HoPO4 (space group I41/amd) by DFT-PBE -> highest phonon at Γ with LO-TO splitting 1139 cm⁻¹
α-sodium iridate by DFT-PBEsol (remark: the same as without the splitting, since it is a metal in PBEsol) -> highest phonon at Γ with LO-TO splitting 543 cm⁻¹
hexagonal Be (beryllium) (space group P6_3/mmc) by HSE06+D3 (remark: the same as without the splitting, since it has no polar mode) -> highest phonon at Γ with LO-TO splitting 770 cm⁻¹
Ta2AlC MAX phase (space group P63/mmc) by vdW-DF2 (remark: the same as without the splitting, since it is a metal in vdW-DF2) -> highest phonon at Γ with LO-TO splitting 603 cm⁻¹
1T-PtS2 (space group P-3m1) by r2SCAN+rVV10 -> highest phonon at Γ with LO-TO splitting 344 cm⁻¹
rock-salt PbTe (space group Fm-3m) by r2SCAN+rVV10 -> highest phonon at Γ with LO-TO splitting 118 cm⁻¹, LO phonon at Γ 118 cm⁻¹; vs measured: zone-centre LO phonon 114 cm⁻¹ (temperature-independent, neutron scattering and tunneling)
cubic Cs2SnI6 (cesium tin(IV) iodide) (space group Fm-3m) by HSE06+D3 -> highest phonon at Γ with LO-TO splitting 187 cm⁻¹
wolframite-type MgWO4 (space group P2/c) by PBE+D3 -> highest phonon at Γ with LO-TO splitting 897 cm⁻¹
wurtzite gallium nitride (space group P6_3mc) by r2SCAN, harmonic -> highest phonon at Γ with LO-TO splitting 739 cm⁻¹; vs measured: zone-centre LO phonon 741 cm⁻¹ (E1, Raman)
osbornite (titanium nitride) by SCAN (remark: the same as without the splitting, since it is a metal in SCAN) -> highest phonon at Γ with LO-TO splitting 531 cm⁻¹
HgCl (space group I4/mmm) by B3LYP -> highest phonon at Γ with LO-TO splitting 294 cm⁻¹
pyrophanite (MnTiO3) (space group R-3) by HSE06+D3 (remark: D3 may have made this false) -> highest phonon at Γ with LO-TO splitting 780 cm⁻¹
ilmenite nickel titanate (space group R-3) by DFT-PBE -> highest phonon at Γ with LO-TO splitting 682 cm⁻¹
cubic KI (potassium iodide) (space group Fm-3m) by r2SCAN+D3 -> highest phonon at Γ with LO-TO splitting 142 cm⁻¹, LO phonon at Γ 142 cm⁻¹; vs measured: zone-centre LO phonon 138 cm⁻¹ (derived from TO frequency and measured dielectric constants, Lyddane-Sachs-Teller relation)
bismuthinite (Bi2S3) (space group Pnma) by DFT-PBEsol -> highest phonon at Γ with LO-TO splitting 289 cm⁻¹
spinel zinc ferrite (space group Fd-3m) by r2SCAN+D4 (remark: with HSE06's ε∞) -> highest phonon at Γ with LO-TO splitting 643 cm⁻¹
tetragonal WOCl4 (tungsten oxytetrachloride) (space group I4) by DFT (LDA) -> highest phonon at Γ with LO-TO splitting 882 cm⁻¹
rock-salt sodium bromide (space group Fm-3m) by HSEsol -> highest phonon at Γ with LO-TO splitting 208 cm⁻¹, LO phonon at Γ 208 cm⁻¹; vs measured: zone-centre LO phonon 209 cm⁻¹ (infrared reflectivity oscillator fit)
AlB2-type magnesium diboride by AM05 (remark: the same as without the splitting, since it is a metal in AM05) -> highest phonon at Γ with LO-TO splitting 694 cm⁻¹
monoclinic ZrS3 (zirconium trisulfide) (space group P2_1/m) by DFT-PBEsol -> highest phonon at Γ with LO-TO splitting 515 cm⁻¹
rock-salt magnesium oxide by HSE06+D3 -> highest phonon at Γ with LO-TO splitting 749 cm⁻¹, LO phonon at Γ 749 cm⁻¹; vs measured: zone-centre LO phonon 718 cm⁻¹ (cubic, 298 K)
monoclinic KEuGeS4 (space group P2_1) by r2SCAN+rVV10 (remark: the same as without the splitting, since it is a metal in r²SCAN+rVV10) -> highest phonon at Γ with LO-TO splitting 408 cm⁻¹
1T-ZrSe2 (space group P-3m1) by HSE06+D3 -> highest phonon at Γ with LO-TO splitting 282 cm⁻¹
matlockite-type bismuth oxyiodide by DFT-PBEsol -> highest phonon at Γ with LO-TO splitting 480 cm⁻¹
Nb2CAs MAX phase (space group P63/mmc) by PBE+D3 (remark: the same as without the splitting, since it is a metal in PBE+D3) -> highest phonon at Γ with LO-TO splitting 628 cm⁻¹
monoclinic KPb2Cl5 (potassium lead chloride) (space group P2_1/c) by r2SCANh (remark: it relaxed far from the starting structure) -> highest phonon at Γ with LO-TO splitting 229 cm⁻¹
rhombohedral RbClO3 (rubidium chlorate) (space group R3m) by RPBE (remark: it relaxed far from the starting structure) -> highest phonon at Γ with LO-TO splitting 957 cm⁻¹
1T-titanium diselenide by HSEsol (remark: the same as without the splitting, since it is a metal in HSEsol) -> highest phonon at Γ with LO-TO splitting 328 cm⁻¹
zinc-blende aluminum phosphide by DFT-HSE06 -> highest phonon at Γ with LO-TO splitting 505 cm⁻¹, LO phonon at Γ 505 cm⁻¹; vs measured: zone-centre LO phonon 62.1 meV (zincblende)
orthoferrite YFeO3 by PBEsol, harmonic, on the crystal relaxed again in that -> highest phonon at Γ with LO-TO splitting 558 cm⁻¹
chalcostibite copper antimony disulfide by RPBE -> highest phonon at Γ with LO-TO splitting 318 cm⁻¹
wurtzite beryllium oxide by DFT-r2SCAN -> highest phonon at Γ with LO-TO splitting 1112 cm⁻¹; vs measured: zone-centre LO phonon 1097 cm⁻¹ (wurtzite (bromellite), E1)